DFT results

Within rev-vdW-DF2//r2SCAN+rVV10, the reaction O-Si(SiCl3)Cl2* + N2H4 → O-Si(SiCl3)Cl(NHNH2)* + HCl (co-reactant's ligand exchange; following O-H* + Si2Cl6 → O-Si(SiCl3)Cl2* + HCl; the grafted Si is bonded to one O of the surface; SiCl3 = trichlorosilyl) on α-cristobalite SiO2(101) with 4.9 single silanols per nm² (1.63 nm² cell) (remark: not checked against measurements) is found to have a ΔE_ads of the pre-reaction complex (negative when bound) of -1.01 eV, a reaction energy with reactants and products at infinite separation of 0.00 eV, a reaction energy from separated reactants to separated products at the most favorable site found of -0.08 eV, a reaction energy from isolated reactants to adsorbed products (before desorption) of -0.37 eV and a desorption energy of the gas-phase product of 0.37 eV.
The etch step CH3Cl(g) → CH3 (on 1 O) + Cl (on 1 Al), with the surface's O-Al and O-Al formed (CH3Cl breaking its C-Cl bond) on clean α-Al₂O₃(0001) (cell area 1.37 nm²) was studied in RPBE//r2SCAN+rVV10 (remark: not checked against measurements), where its ΔE_ads before reaction (negative if bound) equals -0.34 eV and its energy of the product relative to the separated reactants equals -1.02 eV.